With HSE12s, we obtain for V6N (P-31m) a density of states within about 0.2 eV of the Fermi level of 0.883 states/eV per atom.
Calculations on Ba2Ca2As2O (I4/mmm) with r2SCAN meta-GGA yield a volume of 27.0 Å³/atom.
Calculations on Au4SbPBi2 (I-4) with r2SCAN meta-GGA yield a density of 11.06 g/cm³, a mean distance to the nearest neighbour of 2.526 Å, a lattice constant a of 5.066 Å, a lattice constant c of 15.89 Å and a mean distance from the Au site to its 4 nearest neighbours of 2.689 Å.
Calculations on WMoS6 (C2/m) with HSE06 hybrid DFT yield a formation energy of -0.19 eV/atom.
Calculations on Al4NAs3 (Amm2) with GGA-PBEsol (remark: without LO-TO splitting) yield a highest zone-center phonon of 550 cm-1.
With GGA-PBEsol, we obtain for Mo2Cu3Ag3 (Amm2) a volume of 14.6 Å³/atom.
Calculations on MgNiCoMn (F-43m) with WC yield a magnetic moment of 1.02 μB/atom.
Calculations on Ca2RbCsP2 (P4mm) with GGA-PBEsol yield a hole mass (harmonic mean over directions) of 0.785 m_e, a shear modulus (Hill average) of 11.94 GPa, a Young's modulus (Hill average) of 30.83 GPa, an elastic constant C11 of 50.99 GPa and an elastic constant C12 of 7.15 GPa.
With r2SCAN meta-GGA, we obtain for CdPb3Se3Te (R3m) (remark: without LO-TO splitting) a highest zone-center phonon of 150 cm-1.
With HSE06 hybrid DFT, we obtain for ScSnTe (P4/nmm) a density of states within about 0.2 eV of the Fermi level of 0.346 states/eV per atom.
Calculations on delafossite silver aluminium oxide (R-3m) with GGA-PBEsol yield a lowest optical phonon at the zone centre (negative if imaginary) of 98.60 cm⁻¹, a mean lattice thermal conductivity at 300 K of 43.92 W/(m K), a lattice thermal conductivity across the c axis at 300 K of 46.67 W/(m K), a lattice thermal conductivity along the c axis at 300 K of 38.41 W/(m K) and a mean lattice thermal conductivity at 300 K with a single isotope of each element of 44.44 W/(m K).
Calculations on TaSc2Ru3 (P4/mmm) with GGA-PBEsol yield a formation energy of -0.58 eV/atom.
Calculations on ZnK2Cs2P2 (R-3m) with GGA-PBEsol yield a hole mass (harmonic mean over directions) of 1.745 m_e, a shear modulus (Hill average) of 7.74 GPa, a Young's modulus (Hill average) of 19.85 GPa, an elastic constant C11 of 26.69 GPa and an elastic constant C12 of 11.95 GPa.
Calculations on La4NiPt3Si4 (C2) with r2SCAN meta-GGA yield a shortest distance from Pt to its first shell of neighbours of 2.451 Å and a longest distance from Pt to its first shell of neighbours of 2.485 Å.
Calculations on Ga4HgP4Te (R3m) ((0001)-plane biaxial strain: -1.2%) with HSE06 hybrid DFT yield a calculated band gap of 0.39 eV.
Calculations on Ga2HfSc3C2 (P3m1) with SevenNet-l3i5 (machine-learned potential) yield a shear modulus (Hill average) of 53.07 GPa, a Young's modulus (Hill average) of 134.4 GPa, an elastic constant C11 of 175.7 GPa, an elastic constant C12 of 65.54 GPa, an elastic constant C13 of 66.21 GPa and an elastic constant C33 of 125.3 GPa.